Calculations on orthorhombic YNb2V4Sn6 (space group C222) with PBEsol (remark: doubtful: it includes the strain energy of another functional's geometry) yield an enthalpy of mixing ΔH_mix from the P6/mmm end members YNb6Sn6 and YV6Sn6 of 15.61 meV/atom.
With LDA, we obtain for a neutral N vacancy in Mg3ZnN (space group R-3m) (40-atom cell) (remark: doubtful) a DOS near E_F (about ±0.4 eV) of 0.283 states/eV per atom.
Calculations on SnSiO4 (space group P321) with r2SCAN yield a formation energy of -2.20 eV/atom.
With PBE, we obtain for an antimony-for-tellurium substitution (SbTe) in a sheet of MoSTe (25% Sb) a thickness between the outermost atoms of 3.397 Å, a mean distance between the dopant and its 3 nearest neighbours of 2.799 Å and a per-atom area change ΔA/A_0 of 1.446 %.
Calculations on MgZn5O6 (space group P-4m2) with LDA (remark: doubtful: it includes the strain energy of another functional's geometry) yield an enthalpy of mixing ΔH_mix from the Pm-3n end members MgO and ZnO of -2.659 meV/atom.
Calculations on the orthorhombic ZrSi2 (110) surface (space group Cmcm) (7.1 Å film) with LDA (remark: doubtful: it includes the strain energy of another functional's geometry) yield an E_surf of 2.17 J/m².
Calculations on a neutral oxygen vacancy defect (VO) (4-fold site) in tetragonal Hf3ZrO8 (space group I-42m) (24-atom cell, from the pure elements) with PBEsol yield an E_form of 6.29 eV.
With PET-OMat-S (machine-learned potential), we obtain for In3Ga5N8 (space group P3m1) a polycrystalline shear modulus in the Voigt-Reuss-Hill approximation of 78.45 GPa, an aggregate Young's modulus Y (VRH) of 199.0 GPa, an elastic stiffness constant C11 of 251.7 GPa, an elastic stiffness constant C12 of 90.08 GPa, an elastic stiffness constant C13 of 76.99 GPa and an elastic stiffness constant C33 of 299.4 GPa.
With optB88-vdW, we obtain for a (110) surface slab of TaC (about 8 Å thick, with Nb for the outermost Ta) a DOS near E_F (about ±0.2 eV) of 0.358 states/eV per atom.
Calculations on trigonal Li4SeS3 (space group P3m1) with LDA yield a formation energy of -1.02 eV/atom.
Calculations on rock-salt YBi with vdW-DF-cx yield a DOS near E_F (about ±0.2 eV) of 0.148 states/eV per atom.
With LDA, we obtain for a two-dimensional structure of 1T-FeCl2 (4 layers) a DOS near E_F (about ±0.2 eV) of 0.938 states/eV per atom, a spin polarization P close to the Fermi level of -100 % and a largest local spin magnetic moment μ_spin of 3.378 μB.
With PBE, we obtain for the orthorhombic AgCuAu2Sn2 (100) surface (space group Immm) (8.1 Å film) a DOS near E_F (about ±0.2 eV) of 0.317 states/eV per atom.
With SevenNet-0 (machine-learned potential), we obtain for Ge substituting for P (site 3 of 3) in TaNb3AsP3 (space group Cm) (1 in 9) a substitution energy of 1.14 eV.
Calculations on substitutional selenium (SeTe) in trigonal Te (1 in 27) with PET-OMAD-S (machine-learned potential) yield a substitution energy of 0.00 eV.
With PBEsol, we obtain for triclinic SrCa3Pd4In2 (space group P1) a formation energy of -0.69 eV/atom.